First-principles data

Calculations on Ba₄N₂S in Fd3̄m with DFT-r2SCAN yield a direction-averaged hole mass mh (harmonic mean) of 3.944 m₀.
Calculations on dreyerite (BiVO₄) (+1.5% axial strain in the [001] direction) with DFT-HSE06 yield an average strain perpendicular to the loading direction of -0.543 %.